Calculated properties

| Compound | Space group | System | Method | Remark | Result |
|---|---|---|---|---|---|
| La4SSe5 | Immm | (100)-oriented surface, 8.6 Å thick film | HSE06 | - | electron affinity 3.21 eV |
| Y2Pt4InGa | P-3m1 | (10-10)-oriented surface, 7.7 Å thick film | v2-sregTM | - | work function 3.89 eV |
| TiMo2Se6 | P3m1 | neutral Se monovacancy (site 3 of 6), 36 atoms per supercell, pure elements as reference | r2SCAN | doubtful: it includes the strain energy of another functional's geometry | formation energy 3.22 eV |
| Sn3S4Se2 | C2/m | - | SevenNet-l3i5+D3(BJ) (machine-learned potential) | without LO-TO splitting | highest zone-center phonon frequency 311 cm⁻¹ |
| Mg3Pd4Al2 | P-3m1 | - | PBEsol | - | formation energy -0.72 eV per atom |
| In8Al | I4/mmm | (100)-oriented surface, 5.1 Å thick film | PBEsol | - | work function 4.16 eV |
| SrPt2As2 | P2_1/c | (010)-oriented surface, 6.7 Å thick film | HSE06 | doubtful: it includes the strain energy of another functional's geometry | surface energy 0.73 J/m² |
| YMoN3 | P2_1/m | (110)-oriented surface, 6.0 Å thick film | HSE06 | - | mean distance to the nearest neighbour 1.917 Å; distance between the film's outermost nuclei 4.654 Å; shortest distance between two atoms 1.718 Å |
| Mg2MnSe3 | Imm2 | - | LDA | not the ground state | net magnetic moment 0.83 μB per atom |
| Cs2TlAs | P2_1/m | - | PBEsol+D3(BJ) | doubtful: it includes the strain energy of another functional's geometry | formation energy -0.34 eV per atom |
| wakefieldite (YVO4) | - | Se substituting for vanadium, on 1 of 6 sublattice sites | r2SCAN+rVV10 | - | substitution energy 8.34 eV |
| Rb2CaCl2I2 | I4/mmm | (100)-oriented surface, 8.0 Å thick film | optB88-vdW | - | ionization potential 5.17 eV |
| TeSe2O6 | P21/c | - | HSE06 | - | onset of strong absorption (10 per μm) 3.358 eV; reflectance at 589 nm 15.34 %; refractive index at 589 nm 2.288; extinction coefficient at 589 nm 0.000; refractive index at 193 nm 2.012; extinction coefficient at 193 nm 0.990 |
| Zr3ZnP | Cmcm | - | rVV10+SOC | - | computed band gap 0.00 eV |
| AgCu2Al5 | Cm | - | SCAN+rVV10 | - | density of states within about 0.4 eV of the Fermi level 0.279 states/eV per atom |
| SrSn2Te3 | Pmc2_1 | - | MACE-MPA-0 (machine-learned potential) | - | volume 34.4 Å³ per atom |